Computed values

## decomposition of adsorbed Si2Cl6 to adsorbed SiCl2SiCl3 and adsorbed Cl on silicon-terminated tetragonal MoSi2(112) with 6.5 preadsorbed chlorine atoms per square nanometer, cell cross-section 1.24 nm^2
harmonic transition-state theory on optB88-vdW//rev-vdW-DF2 results
remark: the same calculation in rev-vdW-DF2 missed its lab check on clean surfaces' barriers; the surface itself rearranges; the saddle has no imaginary mode on a rigid slab; the layer rearranges into a higher form than its reference, and a lower one may exist; may include a further rebuilding of the surface; the barrier may be too low, as DFT didn't follow the whole path; may be too fast, as any rise to the separated fragments isn't counted
log10 of the forward rate constant in s⁻¹ (200 °C): -6.5
log10 of the forward rate constant in s⁻¹ (300 °C): -3.1
log10 of the forward rate constant in s⁻¹ (400 °C): -0.7

## free-standing 2H-MoS2 monolayer containing Al_Mo beside V_S
r²SCAN+rVV10 results
remark: a lower bound, as the guest's own compounds aren't counted; not checked against measurements
formation energy when neutral (Mo-rich, with Al from fcc Al): 3.31 eV
formation energy when neutral (S-rich, with Al from fcc Al): 1.92 eV

## Si–N bond-breaking reaction between OH⁻ and a cluster mimicking silicon nitride (Si(OH)3-NHSi(NH2)3) under aqueous conditions, plus 3 explicit H2O, etchant conc. 1 M, proceeding associatively
ωB97M-V/SMD//B3LYP-D4 results
remark: this method missed its lab check
electronic energy of the product complex relative to the separated reactants: -112.5 kJ/mol

## dimerized Ge(100) (2×1) with a single Cl chemisorbed on every dimer atom, recoil ejection of GeCl from the surface, one trajectory following a 10.4 eV kick to the entire GeCl group, 50° from the outward normal at a random open azimuth, 3 Ge-Ge bonds to the surface, Ge 2.03 Å beneath the uppermost atom, cell area 1.28 nm², 0 K
r²SCAN molecular dynamics results
largest displacement in the slab (as the GeCl comes clear): 0.82 Å

## glassy In2O3, O atom (bonded to 3 In; 2.85 Å from the defect) at an O vacancy holding two H (charge +2; as one H on metal and a hydroxyl; the missing O was bonded to 4 In; nearest metals In at 2.0 Å, In at 2.3 Å, In at 2.4 Å, In at 2.9 Å and In at 4.0 Å)
LAK on r²SCAN geometries results
remark: such values missed their lab check; a learned potential made the glass; the sign means little, as η is near 1
quadrupole coupling C_Q of ¹⁷O: -4.11 MHz

## the reaction MoF6* → MoF5* + F* on Si-terminated Mo3Si(110) precovered with 5.9 CH3 per nm², 1.35 nm² cell
harmonic transition-state theory on optB88-vdW//rev-vdW-DF2 results
remark: the same calculation in rev-vdW-DF2 missed its lab check on clean surfaces' barriers; the layer rearranges into a higher form than its reference, and a lower one may exist; DFT didn't follow the whole path; may be too fast, as any rise to the separated fragments isn't counted
log10 of the forward rate constant in s⁻¹ (200 °C): 5.0
log10 of the forward rate constant in s⁻¹ (300 °C): 6.1
log10 of the forward rate constant in s⁻¹ (400 °C): 6.9

## reaction Ru(C6H6)(tmm)* → Ru(CH2C(CH)CH2)(C6H6)* + H* on Ru(0001) precovered with 7.5 NH per nm², 1.59 nm² cell, tmm: trimethylenemethane
harmonic transition-state theory on r²SCAN+rVV10//rev-vdW-DF2 results
remark: the same calculation in rev-vdW-DF2 missed its lab check on clean surfaces' barriers; the layer has a lower arrangement that the search missed; may be too fast, as any rise to the separated fragments isn't counted
log10 of the forward rate constant in s⁻¹ (200 °C): 5.3
log10 of the forward rate constant in s⁻¹ (300 °C): 6.6
log10 of the forward rate constant in s⁻¹ (400 °C): 7.5

## 4H-SiC, Cl replacing C complexed with B replacing Si, 4H polytype, charge +1, spin 1/2, on the hexagonal site of C and the quasi-cubic site of Si, about C1 symmetry, nucleus: B with 3 C at 1.64 to 1.65 Å, part of the defect, 3.96 Å from the atom with the most spin
HSE06 results
remark: in a test radical the isotropic part was over 25% off the all-electron value
principal ¹¹B hyperfine value (smallest in size): 0.94 MHz
principal ¹¹B hyperfine value (middle in size): 1.15 MHz
principal ¹¹B hyperfine value (largest in size): 5.35 MHz
core-polarization part of the isotropic ¹¹B hyperfine coupling: -1.82 MHz

## cubic diamond (C), Cu in an interstitial position, charge state -2, 1 unpaired electron, free-carrier scattering neglected
HSE06 (partly with r²SCAN force constants) + T-matrix and Boltzmann transport results
remark: the same calculation in r2SCAN missed its lab check on dopants that give free carriers; leaves out scattering by the defect's spin or reorientation; rough, as it's largely extrapolated to long waves; from a small supercell, whose images affect the defect strongly
lattice thermal conductivity at 300 K (1e21 defects/cm³): 104 W/(m K)

## Mg diffusion along the coincidence interface of Cu(111) with Ta-terminated WC-type TaN(0001), near-coincidence 4:3 cell, rotated through 30°, TaN layer under -0.6% and -0.6% in-plane strain
PBEsol results
remark: the same calculation in r2SCAN missed its lab check; an idealized interface
segregation energy from its most stable site in bulk Cu (negative if bound): -0.03 eV

## Ga vacancy near the interface between Al2SiO5 and GaN(0001), 1.5 Å deep in GaN from interface 2, the N-polar (000-1) face of GaN in contact with Al2SiO5, 4-fold N coordinated
r2SCAN results
remark: one site in one model; a metastable level in HSE06; the same calculation in HSE06 missed its lab check
transition level above valence band of GaN (0/-1): 0.93 eV

## hydroxylated monoclinic HfO2(001), with 7.6 bridging OH per nm², band of the antisymmetric Hf-O stretch of OH bonded to two Hf (3 modes per cell) at the reacting site after the step O-H* + HfCl4 → O-HfCl3* + HCl, 1.1 nm² cell
r²SCAN+rVV10 results
remark: such values missed their lab check in r2SCAN+rVV10; the product may have lower forms; less sure, as it couples to atoms that were held
harmonic wavenumber of the band's lowest mode: 525 cm-1
harmonic wavenumber of the band's highest mode: 556 cm-1
harmonic wavenumber (as seen by a field normal to the surface): 545 cm-1
harmonic wavenumber (as seen by a field parallel to the surface): 553 cm-1

## wurtzite GaN in P63mc, Fe on Ga's site next to Sn on Ga's site, charge +1, spin 5/2, about Cs symmetry, nucleus: Ga with 4 N at 1.92 to 1.97 Å, 3.23 Å from the atom with the most spin, mean of 2 alike
r²SCAN on HSE06 geometries results
net spin on the atom (in its Voronoi cell): 0.011 electrons

## SiO2/4H-SiC(1-100) interface, Si atom (bonded to 4 O at 1.59 to 1.65 Å; 3.3 Å from the defect's centre; 2.0 Å into the amorphous SiO2 from the interface) at a Si dangling bond (backed by three C) (charge 0; spin moment 1 μB; 0.4 Å into the 4H-SiC from the interface) in a stack
HSE06 ΔSCF results
remark: atoms' shifts narrowly missed their lab check; one small model of the interface; the mean of any spin-split line; the frozen core made Si's shifts 12% too large in test molecules; includes this model's interface dipole
core-level Si 2p binding-energy shift (relative to the mean line inside the 4H-SiC without the defect): 1.95 eV

## monoclinic Ga2O3, Os replacing Ga, charge +1, spin 1, on the Ga site with 6 O at a mean 2.00 Å, about Cs symmetry, nucleus: Ga with 6 O at 1.91 to 2.16 Å, 3.14 Å from the atom with the most spin, mean of 2 alike
r²SCAN on HSE06 geometries results
remark: the isotropic part lacks core polarization; in a test radical the isotropic part was over 25% off the all-electron value
isotropic ⁶⁹Ga hyperfine coupling a: 49.8 MHz
axial ⁶⁹Ga hyperfine coupling b (A∥ = a + 2b): 1.49 MHz

## step in which adsorbed Ni(CH3)Cl and adsorbed H react to give adsorbed NiCl and adsorbed CH4 on Ni(111)
RPBE//rev-vdW-DF2 results
remark: this method puts whole depositions too far uphill
reaction energy (each species adsorbed separately): -0.19 eV

## hydroxylated monoclinic ZrO2(-111) surface (4.5 bridging OH/nm²), surface Zr atom (bonded to 6 O, and to N of the adsorbate; 1.3 Å below the adsorbate-free surface's top heavy atom) beside the adsorbed product of the step O-H* + O-Zr(C5H5)(NMe2)2* → (O)2Zr(C5H5)(NMe2)* + HNMe2 (earlier: ZrCp(NMe2)3 binds at O-H and loses NMe2 as HNMe2), areal coverage of 0.75 per square nanometer
r²SCAN on r²SCAN+rVV10 geometries results
remark: the product may have lower forms
Bader charge of Zr (ground state): 2.63 e
Bader charge of Zr (with the core hole, counting its charge): 2.65 e

## amorphous In-Ga-Zn-O (In:Ga:Zn = 5:1:6), In atom (bonded to 5 O at 2.09 to 2.18 Å), pristine, quenched model 5
r²SCAN with semicore states results
remark: such values missed their lab check, which had only other elements; a learned potential made the glass
quadrupole coupling C_Q of ¹¹⁵In: 198 MHz

## exit-channel complex of the gas-phase protolysis Sc(N(CH3)2)3 + HCOOH ⟶ Sc(N(CH3)2)2(HCOO) + HN(CH3)2, singlet spin state
ωB97X-D3(BJ) results
Sc-N distance (bond that the reaction breaks): 2.31 Å
Sc-N Mayer bond order (bond that the reaction breaks): 0.35
H-O distance (bond that the reaction breaks): 4.42 Å
H-O Mayer bond order (bond that the reaction breaks): 0.00
Sc-O distance (bond that the reaction forms): 2.22 Å
Sc-O Mayer bond order (bond that the reaction forms): 0.91

## amorphous In-Ga oxide (In:Ga = 2:1), O atom (bonded to 3 In at 2.02 to 2.14 Å), defect-free, quenched sample 6
r²SCAN with semicore states results
remark: such values missed their lab check; a learned potential made the glass
quadrupole coupling C_Q of ¹⁷O: 5.82 MHz

## gas-phase ion-pair formation e⁻ + HNMe2 → NMe2⁺ (rearranged) + H⁻ + e⁻, parent molecule: dimethylamine
PBE0-D3(BJ)//ωB97X-D3(BJ) results
remark: not checked against measurements
thermochemical threshold energy at 0 K: 9.08 eV

## O vacancy with added NH near the interface of amorphous Al2O3 on ZnO(11-20), 0.5 Å deep in a-Al2O3, measured from interface 1
TASK results
remark: one site in one model; one charge is only metastable; the glass itself may hold the carrier; the passivant doesn't stay bonded at the defect; the same calculation in HSE06 missed its lab check
transition level above valence band of ZnO (+1/0): -0.12 eV

## EtSH adsorbed on a free monolayer of MoSe2, non-dissociative adsorption, θ = 0.66 nm⁻²
ωB97M-V//r²SCAN+rVV10 results
remark: not checked against measurements
adsorption energy (negative if bound): -0.39 eV

## zinc-blende GaP in F-43m, K on Ga's site, with the pure elements as reservoirs
rev-vdW-DF2 with HSE06 band edges results
remark: not converged with the cell's size; not checked against measurements
formation energy with Fermi level in mid gap: 3.42 eV
most stable charge with Fermi level in mid gap: -1 e